| crystal | space group | theory | remark | maximum zone-center phonon frequency (no LO-TO splitting) [cm-1] |
|---|---|---|---|---|
| AsSeBr | R3m | rev-vdW-DF2 | without LO-TO splitting | 257 |